- conversion of surface-bound Al(CH₃)₂ and WF₆ into surface-bound Al(CH₃)₂F and WF₅ on W(110): harmonic transition-state theory on RPBE//rev-vdW-DF2 (remark: an adsorbed state has a lower form, perhaps behind a barrier; only an estimate, as no saddle converged) log10 of the forward rate constant in s⁻¹ (200 °C, per site at unit coverages) 5.1, log10 of the forward rate constant in s⁻¹ (300 °C, per site at unit coverages) 6.2, log10 of the forward rate constant in s⁻¹ (400 °C, per site at unit coverages) 6.9
- gaseous RuH(CH3)CpCl(CO): ωB97X-D3(BJ) (remark: a species has a lower, rearranged form) dipole moment 5.90 D